- CrVF6 (space group R-3, #148): DFT-r2SCAN volume 12 Å^3/atom